compound, system, functional, remark, "log10 of the rate of crossing the barrier in s⁻¹ (from the gas at 1 Torr, per free site, 100 °C)", "log10 of the rate of crossing the barrier in s⁻¹ (from the gas at 1 Torr, per free site, 200 °C)", "log10 of the rate of crossing the barrier in s⁻¹ (from the gas at 1 Torr, per free site, 300 °C)", "log10 of the rate of crossing the barrier in s⁻¹ (from the gas at 1 Torr, per free site, 400 °C)", "log10 of the rate constant of crossing the barrier in s⁻¹ (from the adsorbed state, 100 °C)", "log10 of the rate constant of crossing the barrier in s⁻¹ (from the adsorbed state, 200 °C)"
"Si(100)-(2×1), with one H on each dimer atom", "reaction Si-H* + Si3H8 → Si-SiH2(SiH3)* + SiH4 (ligand exchange on a hydrogen-ended surface), 1.18 nm² cell", transition-state theory on HSE06-D3(BJ)//r2SCAN+rVV10 with a ωB97M-V cluster correction, not checked against measurements, -26.0, -20.5, -16.9, -14.3, -21.9, -14.7
"SiO2(101) (α-cristobalite, 4.9 single silanols/nm²)", "reaction B-O-H* + GaMe3 → B-O-GaMe2* + CH4 (next cycle's ligand exchange; following O-H* + BCl3 → O-BCl2* + HCl and then O-BCl2* + H2O → O-BCl(OH)* + HCl and then O-BCl(OH)* + H2O → O-B(OH)2* + HCl; the grafted B is bonded to one O of the surface), in-plane supercell area of 1.63 nm²", transition-state theory on HSE06-D3(BJ)//r2SCAN+rVV10 with a ωB97M-V cluster correction, r2SCAN+rVV10 missed its lab check on barriers, -3.5, -2.8, -2.3, -1.9, -1.3, 1.7